Task: estimate the DFT-PBE result for Ba2LaNbO6 (space group C2/m) (-3.6% biaxial strain in the (001) plane) (remark: doubtful).
Answer: effective mass of electrons 0.80 m0

Q: What does r2SCAN+rVV10 give for K2CdF2I2 (space group P4/mmm)?
A: The effective mass of electrons is 0.39 m0.

Q: What does WC give for Bi2S2Te (space group I4_1md)?
A: The effective mass of electrons is 0.89 m0.

Task: estimate the SCAN result for AsAl2BN4 (space group Cm) (at 4 GPa).
Answer: effective mass of electrons 1.11 m0

Task: estimate the DFT-PBEsol result for HfTiO4 (space group P4/nbm) (-1.6% biaxial strain in the (001) plane) (remark: doubtful).
Answer: effective mass of electrons 1.51 m0

Task: estimate the r2SCAN+D3(BJ)-ATM result for Ge3Si3N8 (space group Cc) (+2% biaxial strain in the (100) plane).
Answer: effective mass of electrons 0.35 m0

Task: estimate the DFT (LDA) result for K4HgAs2 (space group R-3m).
Answer: effective mass of electrons 0.25 m0

Task: estimate the GFN1-xTB (tight binding) result for α-Si3N4 (space group P31c).
Answer: effective mass of electrons 0.85 m0
Experimentally, Si3N4 (amorphous) has an electron mass of 0.5 m_e (film, approximate value).

Q: What does DFT (LDA) give for MgZnSn2O6 (space group R3)?
A: The effective mass of electrons is 0.24 m0.

Q: What does DFT-PBEsol give for GeSi3O8 (space group C2/m)?
A: The effective mass of electrons is 0.44 m0.

Task: estimate the DFT-PBE result for In3AlP4 (space group Amm2) (-2% uniaxial strain along [010]).
Answer: effective mass of electrons 0.09 m0

Q: What does DFT-PBE give for Pb6W2O10Br3Cl (space group Amm2) (+1% uniaxial strain along [001])?
A: The effective mass of electrons is 1.62 m0.

Task: estimate the PBE+D3(BJ) result for WMo3S8 (space group Imm2) (-0.5% biaxial strain in the (010) plane) (remark: doubtful).
Answer: effective mass of electrons 0.55 m0

Q: What does DFT-PBE give for Y2GeSiO7 (space group Cm)?
A: The effective mass of electrons is 0.48 m0.

Q: What does LAK give for HfSnSi2O8 (space group I-4)?
A: The effective mass of electrons is 0.50 m0.

Q: What does DFT-PBE give for Si2GeO6 (space group C222) (+3% biaxial strain in the (001) plane, other dimensions held)?
A: The effective mass of electrons is 0.52 m0.

Q: What does DFT-PBE give for Li3CaMnP3 (space group R-3) (remark: doubtful)?
A: The effective mass of electrons is 1.43 m0.

Task: estimate the DFT-PBEsol result for lithium metaniobate (space group P2_1/c) (+3% uniaxial strain along [010]) (remark: doubtful).
Answer: effective mass of electrons 2.80 m0

Q: What does r2SCAN+D3(BJ) give for BiSbTe3 (space group Cm)?
A: The effective mass of electrons is 0.12 m0.

Task: estimate the DFT (LDA) result for ZnCdIn4Se8 (space group C2) (-1% uniaxial strain along [001]).
Answer: effective mass of electrons 0.10 m0

Task: estimate the DFT-PBEsol result for Sr3Si2P4 (space group C2/c) (on the lattice of Sr3Si2As4).
Answer: effective mass of electrons 0.42 m0

Task: estimate the DFT-PBEsol result for anatase (titanium(IV) oxide) (-3% biaxial strain in the (100) plane, other dimensions held).
Answer: effective mass of electrons 0.52 m0
In experiments on unstrained TiO2 (anatase, I41/amd), the electron mass is 1 m_e (smallest effective mass, slightly oxygen-deficient).

Task: estimate the DFT-r2SCAN result for CaCdI4 (space group C2/m).
Answer: effective mass of electrons 0.60 m0

Q: What does PBE+D4 give for MgZnAs2O7 (space group C2) (C2 order with 33% unlike pairs)?
A: The effective mass of electrons is 0.34 m0.

Task: estimate the DFT-r2SCAN result for Sc2CH2 (space group I-4m2).
Answer: effective mass of electrons 1.93 m0

Task: estimate the vdW-DF-C09 result for Sc3In2N5 (space group R-3m) (+2% uniaxial strain along [0001], other dimensions held).
Answer: effective mass of electrons 0.36 m0

Task: estimate the DFT-PBE result for tritin tetranitride (space group I-43d).
Answer: effective mass of electrons 0.10 m0

Q: What does WC give for ScSbO4 (space group Cmmm)?
A: The effective mass of electrons is 0.33 m0.

Q: What does PBE+D3(BJ) give for W2Se3Te (space group Imm2) (remark: doubtful)?
A: The effective mass of electrons is 0.47 m0.

Q: What does GFN1-xTB (tight binding) give for AlB5N6 (space group P-62m) (remark: doubtful)?
A: The effective mass of electrons is 1.22 m0.

Q: What does DFT-PBE give for InGaAlAs3 (space group Imm2) (remark: doubtful: the gap is so narrow that the bands may be inverted)?
A: The effective mass of electrons is 0.02 m0.

Task: estimate the optB86b-vdW result for Pb2HfTiO6 (space group P4/mmm) (at 6 GPa) (remark: doubtful).
Answer: effective mass of electrons 0.74 m0